Simulation summary

r2SCAN-D4//ωB97X-D3(BJ) predicts that the electron-impact fragmentation of GeH3(NH2) gas into the cation GeH2(NH2)⁺ and the atomic anion H⁻ (remark: not checked against measurements) has a thermochemical threshold energy at 0 K of 9.57 eV.
r2SCAN with HSE06 band edges gives a Nb_Si center in β-Si3N4 (space group P63/m) (under the most favourable growth conditions for the dopant, Δμ_Nb = -1.63 eV and Δμ_Si = -1.6 eV relative to the elemental phases) (remark: not checked against measurements) a formation energy with Fermi level at valence band top (charge +1) of 0.09 eV, a formation energy with Fermi level at valence band top (charge 0) of 2.83 eV, a formation energy with Fermi level at valence band top (charge -1) of 6.88 eV, a formation energy with Fermi level at valence band top (charge -2) of 12.07 eV and a formation energy with Fermi level in mid gap of 2.83 eV.
HSE06 hybrid DFT predicts that H interstitial near the amorphous HfO2/amorphous In3GaZn2O8 interface (depth of 7.0 Å in amorphous In3GaZn2O8 from interface 2, 1 O neighbor(s) in charge state +1, 2 In neighbor(s) in charge state -1) (remark: one site in one model; shallow levels aren't counted) has a stable charge across the gap of amorphous In3GaZn2O8 of 1 e.
r2SCAN + defect scattering theory gives a Ru_Zr center in Al3Zr (space group I4/mmm) (ZrAl3 prototype, tI16) (remark: not checked against measurements) a residual resistivity in the dilute limit (averaged over directions) of 62.3 μΩ cm per at.%, a residual resistivity in the dilute limit (along a) of 45.1 μΩ cm per at.% and a residual resistivity in the dilute limit (along c) of 96.8 μΩ cm per at.%.
r2SCAN meta-GGA predicts that TiN (space group Fm-3m) (shear plane (001), shear direction [110], remaining stresses zero) has a strain energy (at 1.4% shear strain) of 1.1 meV/atom, a strain energy (at 3.5% shear strain) of 6.6 meV/atom, a strain energy (at 7% shear strain) of 26.2 meV/atom, a strain energy (at 10.5% shear strain) of 58.4 meV/atom, a strain energy (at 14% shear strain) of 103.1 meV/atom and a strain energy (at 17.5% shear strain) of 159.4 meV/atom.
HSE06-D3(BJ)//r2SCAN+rVV10 with a CCSD(T) cluster correction predicts that the reaction O-SiH(NMe2)2* + OH → O-Si(NMe2)2* + H2O (hydrogen abstraction by a radical; following O-H* + SiH(NMe2)3 → O-SiH(NMe2)2* + HNMe2; the grafted Si is bonded to one O of the surface) on α-cristobalite SiO2(101) surface with 4.9 single silanol groups/nm² (periodic cell with a 1.63 nm² cross section) (remark: not checked against measurements) has a reaction energy (from the separated reactants to the separated products) of -1.01 eV, a reaction energy (from the separated reactants to the adsorbed products, before desorption) of -1.18 eV and a desorption energy of the gaseous product of 0.17 eV.
harmonic transition-state theory on optB88-vdW//rev-vdW-DF2 predicts that the reaction TaI2* → TaI* + I* on N-terminated ε-TaN(10-11) (remark: the same calculation in rev-vdW-DF2 missed its lab check on barriers) has a log10 of the forward rate constant in s⁻¹ (200 °C) of 12.0, a log10 of the forward rate constant in s⁻¹ (300 °C) of 12.1, a log10 of the forward rate constant in s⁻¹ (400 °C) of 12.2 and a log10 of the backward rate constant in s⁻¹ (300 °C, per site at unit coverages) of 10.0.
r2SCAN meta-GGA gives an O atom (bonded to 2 In and 2 Zn; 2.67 Å from the defect) at interstitial H (charge -1; as H on metal; nearest metals Zn at 1.7 Å, In at 2.0 Å, In at 2.8 Å, In at 3.0 Å and Zn at 3.1 Å) in amorphous oxide with a metal composition of In:Ga:Zn = 5:1:6 (remark: not checked against measurements; a learned potential made the glass; usually not the lowest form at this charge; without the cell's charged background, about 0.2 eV higher per unit of positive charge; with the core hole its sign may differ) an initial-state O 1s binding-energy shift (relative to its element's mean in the defect-free film) of 0.71 eV and an initial-state O 1s binding-energy shift (relative to the same atom without the defect) of 0.02 eV.
ωB97M-V//PBE0-D3(BJ) predicts that gaseous NiCl2(OH2) has a ground-state spin multiplicity of 3.
ωB97M-V//ωB97X-D3(BJ) gives the gas-phase dissociation SiMeI2⁻ → SiMeI⁻ + I (remark: not checked against measurements) a dissociation energy at 0 K of 3.37 eV.
LC-ωPBE-D3(BJ)/SMD//B3LYP-D4 predicts that the aqueous cleavage of the Si-O bond of Si(CH3)(OH)2-OSiH3 (a cluster model of a low-k organosilicate) by water (helped by NH4⁺) (associative attack at 1 molar etchant, with 3 more water molecules included explicitly) (remark: this method missed its lab check) has a Gibbs energy of the reactant complex relative to the separated reactants (25 °C) of 20.9 kJ/mol, a Gibbs energy of the first transition state relative to the separated reactants (Si-O forms and 2 H transfers, 25 °C) of 110.3 kJ/mol, a Gibbs energy of the intermediate relative to the separated reactants (adduct, 25 °C) of 108.7 kJ/mol, a Gibbs energy of the second transition state relative to the separated reactants (Si-O breaks and 2 H transfers, 25 °C) of 108.4 kJ/mol and a Gibbs energy of the product complex relative to the separated reactants (25 °C) of 38.2 kJ/mol.
rev-vdW-DF2 gives the MoO2F2/Mo(321) adsorption system (remark: some starts fell apart, so it may be short-lived) a shortest bond from adsorbate Mo to surface Mo of 2.59 Å, a shortest bond from adsorbate F to surface Mo of 2.14 Å, a shortest bond from adsorbate O to surface Mo of 1.98 Å, a longest Mo-F bond length within the adsorbate of 2.06 Å and a longest Mo-O bond length within the adsorbate of 2.11 Å.
LAK predicts that KHgAs (space group P63/mmc) (r²SCAN geometry) (remark: without dispersion, so weakly bound layers or chains may lie too far apart; its Fermi surface is small, so slight doping could change this greatly; it has a gap, or nearly one, in some functional, so may be no metal) has a mean Fermi velocity of 5.16 ×10⁵ m/s.
RPBE predicts that Ni_Al at the Σ5(210)[001] STGB in NiAl (CsCl structure) (solute coverage of 1.36 nm⁻²) (remark: not checked against measurements) has a segregation energy from the same sort of site in bulk NiAl (negative if bound) (most stable site) of -0.31 eV.
DFT (PBEsol) gives La-doped tetragonal (P42/nmc) Hf0.5Zr0.5O2 with La on 12.5% of cation sites and compensating vacancies on 3.12% of O sites (on a (111) polar-phase template at -2% epitaxial strain, in its own energetically favored orientation, one Hf14Zr14La4O62 quasirandom configuration) (remark: not checked against measurements; the tetragonal cell is distorted, and is tetragonal only on average) a mean optical permittivity of 5.27.
r2SCAN ΔSCF predicts that the (Si_In–Si_In) defect complex in bixbyite In2O3 (space group Ia-3) (charge +2, on the In site with 6 O at 2.13 to 2.23 Å, atom: Si with 4 O at 1.65 to 1.69 Å, part of the defect) (remark: such values missed their lab check; the frozen core may make Si's shifts 10 to 20% too large) has a core-level Si 2p binding-energy shift (relative to Si on In's site at charge +1) of -0.31 eV, an initial-state part of the Si 2p shift (relative to Si on In's site at charge +1) of -0.64 eV and a final-state (screening) part of the Si 2p shift (relative to Si on In's site at charge +1) of 0.33 eV.
PBEsol on r2SCAN geometries gives a single Mg impurity atom in densified SiO2 glass (net charge +2, Fermi energy at midgap, cell average over ground-state sites) (remark: not checked against measurements; the glass is a bond-switching model) a solution energy (against bulk Mg) of -0.55 eV and a solution energy (against a free Mg atom) of -2.26 eV.
detailed balance with unit sticking on optB88-vdW//rev-vdW-DF2 gives Pt(CH3)3Cp adsorbed on Si-terminated PtSi(011) (axes b < a < c) (remark: the same calculation in rev-vdW-DF2 missed its lab check on binding energies) a log10 of the desorption rate constant in s⁻¹ (200 °C) of 8.8, a log10 of the desorption rate constant in s⁻¹ (300 °C) of 10.3 and a log10 of the desorption rate constant in s⁻¹ (400 °C) of 11.3.
HSE06 hybrid DFT gives cation-deficient wurtzite ZnO with 2.08% of cation sites vacant to compensate Si on 2.08% of cation sites (no applied stress, one SQS realization with cell contents Zn46SiO48) (remark: not checked against measurements) an electromechanical coupling kt² of 7.0 %.
DFT (PBEsol) gives perovskite-phase CaTiO3 with 2 yttrium substituted for calcium and 1 calcium vacancy for every 8 formula units (lowest-energy ordering sampled, stress-free Pm structure, pseudocubic axes labeled so that a ≤ b ≤ c) (remark: not checked against measurements; the perovskite cell's tilts and polarity may come from its cation order) a mean bond angle at the anions that join octahedra of 151.9 degrees and a largest deviation of a cell angle from 90° of 1.4 degrees.
r2SCAN meta-GGA gives a Ga atom (bonded to 3 O and 1 H; to 4 O without the defect; 1.67 Å from the defect) at an O vacancy holding one H (charge +1; as H on metal; the missing O was bonded to 1 Ga and 2 Zn; nearest metals Ga at 1.7 Å, Zn at 2.0 Å, Ga at 3.0 Å, Zn at 3.1 Å and Ga at 3.7 Å) in underdense amorphous InGaZnO4 of density 5.53 g/cm³ (remark: not checked against measurements; a learned potential made the glass; without the cell's charged background, about 0.2 eV higher per unit of positive charge; with the core hole its sign may differ) an initial-state Ga 1s binding-energy shift (relative to its element's mean in the defect-free film) of 0.51 eV and an initial-state Ga 1s binding-energy shift (relative to the same atom without the defect) of 0.66 eV.
LDA on r2SCAN+rVV10 geometries predicts that brookite TiO2(100) (Pbca, free-standing slab, 6 cation layers) (reference cell for hkl: 9.2 × 5.4 × 5.1 Å, adsorbate loading per face: 3 H2O per 28 Å²) (remark: not checked against measurements; these methods wrongly put other TiO2 phases below rutile) has an energy relative to the bulk rutile (P42/mnm) phase and free H2O at 0 K of -355.3 meV per cation and an energy of the crystal that it was cut from relative to the bulk rutile (P42/mnm) phase of -31.7 meV per cation.
transition-state theory on optB88-vdW//r2SCAN+rVV10 gives p-toluidine adsorbed on a-HfO2 with a surface OH coverage of 6.7 per nm² (1.19 nm² supercell, gas pressure 10 Pa) (remark: not checked against measurements; one patch of a glass that a learned potential made) a log10 of the equilibrium fractional coverage by the intact molecule, ignoring reactions (250 °C) of -0.6.
transition-state theory on r2SCAN+rVV10 predicts that the reaction O-H* + WCl5 → O-WCl4* + HCl at a full inhibitor layer of (dimethylamino)trimethylsilane (bound by SiMe3(NMe2) + H* → SiC3H9* + C2H7N; 2.7 per nm²) on a-Al2O3 with a surface OH coverage of 7.2 per nm² (1.11 nm² supercell, gas pressure 10 Pa) (remark: not checked against measurements; from a constrained structure, not a true saddle; one patch of a glass that a learned potential made; the slab has a lower form; with estimated vibrations) has a Arrhenius activation energy of the reaction from the adsorbed state (400 °C) of 1.40 eV, a log10 of the prefactor of the reaction from the adsorbed state in s⁻¹ (400 °C) of 12.4, a log10 of the rate constant of the reaction from the adsorbed state in s⁻¹ (400 °C) of 2.0, a log10 of the reverse rate constant in s⁻¹ (400 °C) of 8.1 and a log10 of the reaction probability per collision (400 °C) of -10.7.